Simulation summary

| Formula | Space group | System | Method | Remark | Surface energy σ [J m-2] |
|---|---|---|---|---|---|
| cubic Fe$_3$Pd | Fm$\bar{3}$m | (311)-oriented surface | r2SCAN | - | 2.19 |
| CuPd2Ir3O6 | P-3m1 | (0001) surface | r2SCAN | - | 1.44 |
| trigonal ZnHfN$_2$ | P3m1 | (01$\bar{1}$3)-oriented surface | r2SCAN | may be polar | 1.79 |
| monoclinic Zr$_5$Mo | C2/m | (31$\bar{2}$)-oriented surface | r2SCAN | - | 1.70 |
| orthorhombic CdTa$_2$O$_6$ (cadmium metatantalate) | Pnma | (201)-oriented surface | r2SCAN | - | 0.94 |
| orthorhombic MgGaSbSe | Pmm2 | (132)-oriented surface | r2SCAN+rVV10 | - | 0.63 |
| hexagonal HoV$_6$Sn$_6$ | P6/mmm | (10$\bar{1}$0)-oriented surface | r2SCAN | - | 1.61 |
| MnP-type WP | Pnma | (011) surface | r2SCAN | - | 1.72 |
| orthorhombic LaErSc$_2$O$_6$ | Pmc2$_1$ | (210)-oriented surface | r2SCAN | - | 1.51 |
| tetragonal Zr$_5$Cu$_4$ | I4/mmm | (114)-oriented surface | r2SCAN | - | 1.85 |
| Al6NdLa5O18 | P321 | (11-20) face | r2SCAN | - | 1.59 |
| cubic Sc$_2$Zr$_2$O | Fd$\bar{3}$m | (111)-oriented surface | r2SCAN+rVV10 | - | 1.05 |